formula, symmetry, functional, computed band gap [eV]
Mg14MnVO16, P4/mmm, HSE, 3.1
Ca6NbO8, Fm-3m, HSE, 1.3